AlH(CH3) adsorbed on (110)-oriented, Al/Ni-terminated NiAl after prior adsorption of 3.2 PF3 per nm², 0.94 nm² surface supercell; r2SCAN+rVV10//rev-vdW-DF2 (remark: the same calculation in rev-vdW-DF2 missed its lab check on clean surfaces); formation energy (against Al(s) and CH4(g)): -0.81 eV; change in adsorption energy from the clean surface (positive if weaker): -0.14 eV
Si_i near the SiO2/Si3N4 interface, 2.4 Å into the amorphous Si3N4 from interface 1, bonded to 2 N + 1 O + 1 Si at charge +2, bonded to 2 N + 1 Si at charge -2, Fermi level at the VBM of amorphous Si3N4, against Si; DFT-r2SCAN (remark: one site in one model; includes a wider rearrangement of the stack; not checked against measurements); formation energy (charge +1): 0.69 eV
CHOH on the (211) surface of rhodium precovered with 5.6 chlorine atoms per nm², 1.07 nm² surface supercell; RPBE//rev-vdW-DF2 (remark: the same calculation in rev-vdW-DF2 missed its lab check on clean surfaces); formation energy (against CH4(g), H2O(g) and H2(g)): 2.06 eV
Al(C2H5)3I adsorbed on Al/Cu-terminated η2-CuAl(001) (axes b < c < a); r2SCAN+rVV10//rev-vdW-DF2 (remark: the same calculation in rev-vdW-DF2 missed its lab check); formation energy (against Al(s), CH4(g), HI(g) and H2(g)): 1.57 eV